ordered MgS0.75Te0.25 (No. 8) by r2SCAN => average distance from the Mg site to its 4 nearest neighbors 2.543 Å
Au2MgSiSe2Te2 (No. 5) by PBEsol => average distance from the Mg site to its 4 nearest neighbors 2.843 Å
Mg4Hg2Se4TeS (No. 8) by r2SCAN => average distance from the Mg site to its 4 nearest neighbors 2.599 Å
K2CaMg2Te4 (No. 12) by r2SCAN => average distance from the Mg site to its 4 nearest neighbors 2.810 Å